Simulation summary

r2SCAN run on KBBF (KBe₂(BO₃)F₂) (R3̄c, #167) finished: in-plane (ab) electron effective mass = 0.64 m_e, electron m* (∥ c) = 0.51 m_e